- pristine ruthenium (0001) substrate, surface Ru atom (bonded to 9 Ru, and to C of the adsorbate; level with the adsorbate-free surface's top heavy atom; one of 3 alike) beside the adsorbed product of the step Pt(MeCp)Me3 → C9H15Pt* + H* (Pt(MeCp)Me3 dissociates at a C-H bond of the ring's methyl), adsorption density 0.99 nm⁻²: r2SCAN on r2SCAN+rVV10 geometries (remark: the product may have lower forms) Q_Bader of Ru (ground state) 0.09 e, atoms-in-molecules (AIM) charge on Ru with the core vacancy present and its charge counted -0.21 e
- cubic LaPt4In (No. 216), r²SCAN geometry: LAK average Fermi velocity 4.16 ×10⁵ m/s
- Cl-modified H-Si(111) (originally one H on each top Si, 0.9 Cl/nm² in place of H), recoil ejection of Cl from the surface, chlorine at the very top of the slab, attached through 1 Cl–Si bond, recoiling perpendicularly outward, 0 K, 1.15 nm² cell: r2SCAN molecular dynamics (remark: not checked against measurements) outward kinetic energy of the emitted chlorine atom far from the surface, estimated for a recoil of 4.894 eV 0.16 eV, outward kinetic energy of the emitted chlorine atom far from the surface, estimated for a recoil of 6.123 eV 1.57 eV
- In-Ga-Zn oxide (amorphous, 2:2:1 metal atomic ratio), H atom (of a hydroxyl; nearest O at 0.986 and 1.69 Å; its O has Ga at 1.83 Å (which has 4 O), In at 2.18 Å (5 O)) at interstitial H (charge +1; as a hydroxyl; nearest metals Ga at 2.3 Å, Ga at 2.5 Å, Zn at 2.6 Å, In at 2.7 Å and Zn at 3.2 Å): HSE06 on r2SCAN geometries (remark: such values missed their lab check, which had only other elements; a learned potential made the glass) ²H NMR quadrupolar coupling parameter C_Q 0.224 MHz, EFG tensor asymmetry 0.08
- zinc-blende boron phosphide (No. 216), Mo-on-B substitution (Mo_B), q = +1, 2S = 2, no scattering by free electrons or holes: HSE06 (partly with r2SCAN force constants) + T-matrix and Boltzmann transport (remark: the same calculation in r2SCAN missed its lab check on dopants that give free carriers; leaves out scattering by the defect's spin or reorientation; from a small supercell, whose images affect the defect strongly) lattice contribution to the thermal conductivity at 300 K with 1 × 10¹⁷ defects per cm³ 530 W/m-K, lattice component of the thermal conductivity at 300 K with 1 × 10¹⁸ defects per cm³ 493 W/m-K, lattice thermal conductivity κ_l (300 K, 1e19 defects/cm³) 346 W/m-K, lattice heat conductivity for 1 × 10²⁰ defects per cubic centimetre at 300 K 135 W/m-K
- the gas-phase reaction LaCp2(SiH3) → LaCp2 + SiH3: a collision-limit estimate on r2SCAN-D4//PBE0-D3(BJ) (remark: not checked against measurements) upper bound on log10(k∞/s⁻¹) at 200 °C -8.7, upper bound on log10(k∞/s⁻¹) at 300 °C -4.2, upper bound on log10(k∞/s⁻¹) at 400 °C -1.1
- GaN(0001), with three F for every four top Ga atoms, surface N atom (bonded to 4 Ga; 2.3 Å below the surface's top heavy atom; one of 7 alike): r2SCAN ΔSCF on r2SCAN+rVV10 geometries (remark: its lab check passed, but had no case like this; the slab has an unscreened polarization field) nitrogen 1s ionisation energy referred to the vacuum level and calibrated against one measured line 404.20 eV, N 1s final-state shift vs. the substrate line -0.02 eV
- p(2×1)-O/Mo(110) (0.5 ML, threefold hollow), C atom (in C2H5; bonded to 2 H and C, and to 2 Mo of the surface) of reacted ZnEt2 (split into C2H5Zn (on Mo) and C2H5 (on Mo)), adsorption density 0.89 nm⁻²: RPBE ΔSCF on r2SCAN+rVV10 geometries (remark: its lab check passed, but had no case like this; other products may be lower) C 1s binding energy (referenced to the Fermi level, calibrated to one measured line) 283.55 eV